Simulation summary

According to scalar-relativistic CCSD(T), an isolated pair of neutral Si and V atoms (lowest electronic state found, classical scattering by the repulsive part of the potential, by centre-of-mass energy) (remark: not checked against measurements) has a transport cross section at 100 eV of 3.09 Å², a transport cross section at 300 eV of 1.82 Å², a transport cross section at 1000 eV of 0.817 Å² and a transport cross section at 3000 eV of 0.365 Å².
At the ωB97M-V/SMD//B3LYP-D4 level, the aqueous cleavage of the Si-O bond of Si(OH)2F-OSi(OH)3 (a cluster model of SiO2) by water (helped by NH4⁺) (3 additional explicit water molecules, 1 M etchant, associative mechanism) (remark: this method missed its lab check) shows an overall free-energy barrier ΔG‡ (25 °C, largest climb from the reactants or any earlier minimum) of 60.5 kJ mol⁻¹, a log10(k_Eyring/s⁻¹) per bond at 25 °C with 1 mol/L etchant of 2.2 and a log10 of the bimolecular Eyring rate constant per bond (L mol⁻¹ s⁻¹, 25 °C, dilute limit) of 2.2.
According to r2SCAN ΔSCF, a Zn atom (with a share of the trapped electrons; neighbours O at 1.97, 1.98 and 2.00 Å; nearest metal In at 2.80 Å; 4.17 Å from the defect) at interstitial H (charge -1; as a hydroxyl; nearest metals Zn at 2.4 Å, Zn at 2.4 Å, Zn at 2.6 Å, Zn at 2.8 Å and Zn at 2.9 Å) in amorphous oxide of In and Zn in the atomic ratio 1:5 (remark: not checked against measurements; a learned potential made the glass; it may ionize in a larger cell; metals trap two of the electrons, and in HSE06 such forms are almost never as stable as charge +1; includes a lasting rearrangement of the glass; without the cell's charged background, about 0.2 eV higher per unit of positive charge) has a Zn 2p XPS binding energy shift vs. the mean over Zn atoms in the defect-free film of -0.03 eV.
At the RPBE + a wind-force scattering model level, the exchange of a solute Ti atom with a neighboring Ru vacancy in Ru (P63/mmc) (jump vector (0.33, 0.67, 0.5) in fractional coordinates, jump length 2.64 Å) (remark: the same calculation in r2SCAN missed its lab check; its sign is often wrong in transition metals) shows a wind effective valence times resistivity, K, with the current parallel to the atomic jump (negative sign for a wind force along the electron flow) of 83 μΩ-cm.
According to PBE0-D3(BJ)//ωB97X-D3(BJ), the gas-phase dissociative ionization e⁻ + AuCl(C2H4) → Au(C2H4)⁺ + Cl + 2 e⁻ (remark: not checked against measurements) has a thermodynamic threshold (T = 0 K) of 11.27 eV.
According to ωB97M-V//ωB97X-D3(BJ), the gas-phase dissociative electron attachment e⁻ + PhCN → C7H4N⁻ (SMILES N#Cc1[c]cccc1) + H (parent molecule: benzonitrile) (remark: not checked against measurements) has a thermodynamic threshold (T = 0 K) of 2.90 eV.
According to HISS, an O vacancy near the interface of SiO2 on the polar faces of GaN (1.4 Å into the amorphous SiO2 from interface 2, the N face, (000-1), of GaN against SiO2, at a site bonded to 2 Si) (remark: one site in one model; includes a wider rearrangement of the stack; not converged with the cell's size; the same calculation in HSE06 missed its lab check) has an ε(+2/0) − E_VBM, GaN of 2.82 eV.
At the PBE0-D3(BJ)//ωB97X-D3(BJ) level, gaseous Mo(NtBu)(OH)⁺ (triplet, cation of: (tert-butylimido)(hydroxo)molybdenum) (remark: the singlet is spin-contaminated, so the true gap is probably about twice this) shows an E(singlet) − E(triplet) of 0.35 eV.
At the r2SCAN+rVV10 level, the etch step (*Si)(*SiH)2SiH + H2O(g) + H2O(g) → (*Si)(*SiH)SiH(OH) + *SiH2 + H2O(g) (H2O breaking the Si-Si chain bond, with a second H2O as the proton's relay) on Si(110), with one H on each top Si atom (1.25 nm² cell) (remark: its k-points omit Γ, so the gap may be too wide) shows a computed pre-reaction bandgap of the thin slab with surface states of 2.07 eV, a computed E_gap (thin slab, incl. surface states, TS) of 1.86 eV and a computed gap between the highest occupied and lowest unoccupied levels of the thin slab, surface states included, after the step and loss of any gaseous product of 2.06 eV.
According to ωB97M-V//r2SCAN+rVV10, the reaction O-Hf(OMe)3* → O-HfH(OMe)2* + H2C=O (β-hydride elimination; following O-H* + Hf(OMe)4 → O-Hf(OMe)3* + MeOH; the grafted Hf is bonded to one O and one OH of the surface) on α-cristobalite SiO2(101) surface with a single-silanol density of 4.9 nm⁻² (A = 1.63 nm² per surface cell) (remark: not checked against measurements; the saddle may be that of another motion) has a ΔE‡ of 2.39 eV, a reverse reaction barrier relative to the adsorbed product state of 0.16 eV and an energetic span δE, max(E_j − E_i) with state j after state i, desorption included of 2.98 eV.
At the r2SCAN level, an O atom (bonded to 3 In and 1 Zn; to 2 In and 2 Zn without the defect; 3.03 Å from the defect) at an O vacancy holding one H (charge -1; as H on metal; the missing O was bonded to 2 In and 1 Zn; nearest metals In at 1.6 Å, In at 1.8 Å, Zn at 2.2 Å, Zn at 2.6 Å and In at 3.4 Å) in low-density amorphous InGaZnO4 (5.24 g/cm³) (remark: not checked against measurements; a learned potential made the glass; metals trap two of the electrons, and in HSE06 such forms are almost never as stable as charge +1; without the cell's charged background, about 0.2 eV higher per unit of positive charge; with the core hole its sign may differ) shows an initial-state O 1s core-level binding energy shift relative to the O average in the defect-free film of 0.17 eV and a defect-induced initial-state shift in the O 1s binding energy of the same atom of 0.46 eV.
At the B3LYP-D4/C-PCM with no outer waters level, the [Fe(CN)(H2O)5]²⁺ complex in water (octahedral, sextet, ligand bound by 1 C; ligand, in any protonation state: cyanide) shows a bond length between Fe and the ligand C atom of 2.087 angstrom, a shortest bond distance between iron and an aqua ligand of 2.049 angstrom and a maximum Fe–O distance to coordinated water of 2.086 angstrom.